Computed values

With HSE06 fit to orders, Monte Carlo, we obtain for MoO4Ta [I41md] (transition: Néel) a Néel point from a fit to magnetic orders with the HSE06 hybrid functional of 32 K. With HSE06 fit to orders, Monte Carlo, we obtain for Ba2Ni2O5 [R32] (transition: Néel) a Néel point from a fit to magnetic orders with the HSE06 hybrid functional of 137 K. With HSE06 fit to orders, Monte Carlo, we obtain for AlO4V2 [I41/amd] (transition: Néel) a Néel point from a fit to magnetic orders with the HSE06 hybrid functional of 294 K. Calculations on Ca7O12Ru2 [R32] (transition: Néel) with HSE06 fit to orders, Monte Carlo yield a Néel point from a fit to magnetic orders with the HSE06 hybrid functional of 35 K. With HSE06 fit to orders, Monte Carlo, we obtain for NiAs-type TeV (transition: Néel) a Néel point from a fit to magnetic orders with the HSE06 hybrid functional of 558 K. With HSE06 fit to orders, Monte Carlo, we obtain for FeTe2Tl [Fdd2] (transition: Néel) a Néel point from a fit to magnetic orders with the HSE06 hybrid functional of 766 K.